With HSE06 on r2SCAN geometries, we obtain for an O atom (bonded to 3 Ga and 1 Zn; 3.50 Å from the defect) at interstitial H (charge +1; as a hydroxyl; nearest metals Ga at 2.4 Å, Ga at 2.4 Å, Ga at 2.6 Å, Zn at 2.7 Å and Zn at 3.1 Å) in amorphous gallium-zinc oxide (5:1 Ga:Zn) (remark: such values missed their lab check; a learned potential made the glass) a ¹⁷O NMR quadrupolar coupling parameter C_Q of 4.11 MHz. Calculations on one Ar atom in glassy SnO2 (lowest-energy site in one cell, centered 1.42 Å from the nearest atom of the pristine glass, shortest contact Ar–O 2.47 Å) with rev-vdW-DF2 on r2SCAN+rVV10 geometries (remark: not checked against measurements; a learned potential made the glass; bonds of the glass change) yield a gas insertion energy E_ins (w.r.t. the free gas, negative for binding) of 2.23 eV. Calculations on a complex of S substituting for O and C substituting for O in beta-Ga2O3 (space group C2/m) (minimum-energy configuration at every charge state) with DD-r2SCAN (remark: not checked against measurements) yield an algebraically smallest eigenvalue of P_ij, the elastic dipole tensor, in the 0 charge state (positive if the crystal expands) of 9.0 eV, an intermediate eigenvalue of the elastic dipole tensor in charge state 0 (positive for lattice expansion) of 21.3 eV and a largest principal value of the elastic dipole tensor in charge state 0 (positive for lattice expansion) of 25.6 eV. With r2SCAN with HSE06 band edges, we obtain for vanadium substituting for Al in CuAu-ordered GaAlAs2 (space group P-4m2) (alloy with an ordered atomic arrangement) (remark: such peaks were too low in GaN; this method missed its lab check on levels) a PL band maximum ħω_max for radiative capture of a VBM hole in charge state -1 of 1.42 eV. With harmonic transition-state theory on r2SCAN+rVV10//rev-vdW-DF2, we obtain for the reaction IrCp(CO)2* → IrCp(CO)* + CO* on Ir(211) precovered with 5.5 H per nm² (1.82 nm² cell) (remark: the same calculation in rev-vdW-DF2 missed its lab check on clean surfaces' barriers; an adsorbate's ring lies on the surface, and has nearly left its metal; may be too fast, as any rise to the separated fragments isn't counted) a log10(k_1/s⁻¹), forward step, T = 200 °C of 12.4, a log10(k_1/s⁻¹), forward step, T = 300 °C of 12.5 and a log10(k_1/s⁻¹), forward step, T = 400 °C of 12.6. With optB88-vdW//rev-vdW-DF2, we obtain for Cl transfer from adsorbed MoCl5 to the Mo/Si-terminated tetragonal MoSi2(110) surface to give MoCl4* and Cl* (remark: this method puts whole depositions too far uphill) a reaction energy relative to isolated adsorbed species, without coadsorbate interactions of -0.55 eV. With r2SCAN+rVV10, we obtain for an O atom (bonded to C, and to Hf of the surface) of intact adsorbed Mo(CO)6 on amorphous HfO2 surface with F at an areal density of 6.7 atoms/nm² (θ = 0.84 nm⁻²) (remark: one small patch, and a learned potential made the glass; the surface is metastable, as it has a lower form) a d(O–C) of 1.16 angstrom, an interatomic distance of the O-Hf bond (adsorbate to substrate) of 2.38 angstrom and a height z (z = 0 at the top heavy atom of the adsorbate-free surface) of -0.4 angstrom. Calculations on the reaction O-H* + SiMe(OMe)3 → O-SiMe(OMe)2* + MeOH (first ligand exchange) on hydroxylated α-Al2O3(0001), with 15.3 bridging OH per nm² (1.37 nm² cell) with r2SCAN+rVV10 (remark: not checked against measurements) yield a reactant E_ad (negative for exothermic adsorption) of -0.87 eV, an energy of the separated products relative to the separated reactants of -0.37 eV, a reaction energy from separated reactants to separated products at the most favorable site found of -0.54 eV, a reaction energy ΔE from non-interacting reactants to adsorbed products, desorption not included of -1.05 eV and a ΔE_des (gaseous product) of 0.68 eV. With ωB97X-D3(BJ), we obtain for the gas-phase ligand-exchange reaction MoI4 + SiH3N(CH3)2 → Mo(N(CH3)2)I3 + SiH3I a reaction entropy ΔS_r (298 K, 1 bar) of 8.6 J/(mol K) and a ZPE correction to ΔH_rxn of -1.5 kJ/mol. Calculations on a Si atom (bonded to 3 Si at 2.35 to 2.43 Å and 1 Hf at 3.15 Å; 0.0 Å from the defect's centre; 0.3 Å into the Si from the interface) at a Si dangling bond (backed by three Si) (charge -1; 0.3 Å into the Si from the interface) in a stack of Si(001)–HfO2 interface with HSE06 ΔSCF (remark: atoms' shifts narrowly missed their lab check; one small model of the interface; the frozen core made Si's shifts 12% too large in test molecules) yield a Si 2p binding energy shift with respect to the same atom without the defect of -1.14 eV. With HSE06 ΔSCF on r2SCAN+rVV10 geometries, we obtain for a surface O atom (bonded to 2 Ta, and to Ta of the adsorbate; 1.9 Å below the adsorbate-free surface's top heavy atom) beside the adsorbed product of the step O-Ta(NMe2)4* + H2O → O-Ta(NMe2)3(OH)* + HNMe2 (earlier: Ta(NMe2)5 binds at O-H and loses NMe2 as HNMe2) on amorphous Ta2O5 with 4.7 OH groups/nm² (θ = 0.79 nm⁻²) (remark: its lab check passed, but had no case like this; one small patch, and a learned potential made the glass; the surface is metastable, as it has a lower form; the product may have lower forms) an O 1s binding energy (referenced to the vacuum level of the adsorbate-free surface, calibrated to one measured line) of 535.30 eV and an oxygen 1s core-electron binding energy shift (ΔCEBE) from the same level in the substrate of -0.02 eV. Calculations on a complex of F in an interstitial position and a Si vacancy defect in 4H-SiC (minimum-energy configuration at every charge state) with DFT-HSE06 (remark: the spin is unsure; not checked against measurements) yield a change in defect formation energy at -1.5% volumetric strain under hydrostatic deformation, charge state 0 of 160 meV, a change in defect formation energy at +1.5% volumetric strain under hydrostatic deformation, charge state 0 of -164 meV, a change in defect formation energy at -2% biaxial strain in the (001) plane for charge state 0 of 248 meV, a change in defect formation energy at +2% biaxial strain in the (001) plane for charge state 0 of -391 meV, a change in defect formation energy at -1% strain under uniaxial stress along [100] for charge state 0, most favorable orientation of 64 meV and a change in defect formation energy at +1% strain under uniaxial stress along [100] for charge state 0, most favorable orientation of -80 meV. With r2SCAN+rVV10//rev-vdW-DF2, we obtain for the reaction AlI3* → AlI2* + I* on Al-terminated γ-TiAl(110) precovered with 3.7 CH3CH(CH3)O per nm² (slab cell with a surface area of 1.37 nm²) (remark: the same calculation in rev-vdW-DF2 missed its lab check on clean surfaces' barriers; the saddle has no imaginary mode on a rigid slab; the layer rearranges into a higher form than its reference, and a lower one may exist; the search may have missed a lower arrangement of the layer; the barrier may be too low, as DFT didn't follow the whole path; any barrier to entering the layer is left out; an earlier saddle may be higher; the slab's lower magnetic state isn't used) a TS energy vs. gas-phase reactant of -0.72 eV. With r2SCAN+rVV10, we obtain for the reaction SiH2Cl2(g) + H* → SiH2Cl* + HCl(g) (exchange with a surface group; the molecule's Cl atom bonds to the surface group's H atom, and the rest of the molecule stays on the surface) at a surface In atom on H-covered InN(0001) (H on three top atoms in four, 1.30 nm² cell) (remark: not checked against measurements) a pre-reaction adsorption energy, negative when bound of -0.66 eV. With DFT-r2SCAN, we obtain for Cd substituting for N in TaN (space group P-6m2) (remark: a structure wasn't relaxed in its final electronic state) a net Bader charge of cadmium of -0.70 e, a μ(Cd) of 0.33 Bohr magnetons, a V_rel of 19.1 Å3, a shortest cadmium-tantalum distance of 2.42 angstrom and a shortest cadmium-nitrogen distance of 2.96 angstrom. Calculations on the band of the rock of CH3 bonded to Si (mixed with the antisymmetric Si-C stretch of CH3 bonded to Si; the 2nd highest in wavenumber of 3 such; 2 modes per cell) at the reacting site before the step O-SiMe3* + SiH2Cl2 → O-SiH2Cl* + SiMe3Cl (earlier: SiMe3(NMe2) binds at O-H and loses NMe2 as HNMe2) on α-cristobalite SiO2(101) surface with 4.9 single silanol groups per nm² (1.6 nm² per periodic cell) with rev-vdW-DF2 (remark: such values missed their lab check in r2SCAN+rVV10) yield an ω_harm (intensity-weighted mean) of 747 1/cm. Calculations on scandium-doped rocksalt Zn0.67Mg0.33O, dopant site fraction 4.17%, compensating cation-vacancy site fraction 2.08% (fully relaxed, single Zn29Mg16Sc2O48 SQS) with r2SCAN+rVV10 (remark: not checked against measurements) yield an a-axis lattice constant of 4.243 angstrom. Calculations on interstitial H (charge -1; 0.8 Å into the Si from the interface; nearest its centre are H at 0.0 Å, Si at 1.5 Å and N at 2.5 Å) in a stack of Si3N4 on Si(001) with PBEsol on HSE06 geometries (remark: atoms' shifts narrowly missed their lab check; one small model of the interface) yield an initial-state shift in the 2p binding energy of one silicon atom caused by the defect centered 2.9 Å away of -0.31 eV, an initial-state shift in the 2p binding energy of one silicon atom caused by the defect centered 3.0 Å away of -0.36 eV, a defect-induced initial-state Si 2p binding-energy shift for one atom 3.1 Å from the defect center (lower-valued of 2 site types at that distance) of -0.91 eV, a defect-induced Si 2p XPS binding energy shift in the initial-state approximation for the one atom of the higher-valued of 2 types located 3.1 Å from the center of the defect of -0.46 eV, an initial-state shift in the 2p binding energy of one silicon atom caused by the defect centered 3.3 Å away of -0.26 eV and an initial-state shift in the 1s binding energy of one nitrogen atom caused by the defect centered 3.9 Å away of -0.49 eV. Calculations on Ag substituting for Al in AlN (charge 0, spin 1, about C1 symmetry, nucleus: Ag with 4 N at 2.12 to 2.17 Å, part of the defect, 2.17 Å from the atom with the most spin) with r2SCAN on HSE06 geometries yield a Voronoi spin population of the atom of 0.467 electrons. With optB86b-vdW on r2SCAN geometries, we obtain for Ta on Ru's site in RuSi (space group Pm-3m) (rich limits set by the pure elements or spontaneous vacancies, ignoring other compounds) (remark: not checked against measurements) a dissolution energy of Ta from bulk Ta (Ru-rich) of 1.13 eV and a dissolution energy of Ta from bulk Ta (Si-rich) of 0.52 eV. Calculations on BH3* → BH2* + H* on Mo(110) precovered with 4.5 N(CH3)2/nm² (slab cell with a surface area of 1.12 nm²) with r2SCAN+rVV10//rev-vdW-DF2 (remark: not checked against measurements; the layer rearranges into a higher form than its reference, and a lower one may exist) yield a reaction energy relative to isolated adsorbed species, without coadsorbate interactions of -0.38 eV. Calculations on the surface reaction TaF5_ad → TaF4_ad + F_ad on Al-terminated Al3Ta(110) in the presence of 17.2 coadsorbed H per nm² (slab cell with a surface area of 1.4 nm²) with r2SCAN+rVV10//rev-vdW-DF2 (remark: the same calculation in rev-vdW-DF2 missed its lab check on clean surfaces' barriers; the surface itself rearranges; the search may have missed a lower arrangement of the layer; may include a further rebuilding of the surface; it binds differently on the clean surface) yield a change in apparent activation energy relative to the clean surface, both measured from the gas phase of 1.46 eV. With ωB97M-V/C-PCM//B3LYP-D4, we obtain for the aqueous oxidation of the Si-H bond of Si(SiH3)3-H (a cluster model of silicon) by HO2⁻ (6 further explicit waters, etchant at 1 mol/L, one-step oxidation) (remark: this method missed its lab check; probably too high, as this functional overestimates saddles with a long O-O bond) a Gibbs free energy barrier at 25 °C (largest rise from the reactants or any preceding minimum) of 97.1 kJ/mol and a log10 k (Eyring, per bond, k in s⁻¹, 25 °C, 1 M etchant) of -4.2. Calculations on an O atom (bonded to 1 In, 2 Ga and 1 Zn; 3.40 Å from the defect) at interstitial H (charge +1; as a hydroxyl; nearest metals Zn at 2.4 Å, In at 2.6 Å, Zn at 2.8 Å, Ga at 3.2 Å and Ga at 3.4 Å) in amorphous In-Ga-Zn oxide (In:Ga:Zn = 3:2:1) with LAK on r2SCAN geometries (remark: such values missed their lab check; a learned potential made the glass) yield a ¹⁷O NMR quadrupolar coupling parameter C_Q of 2.33 MHz.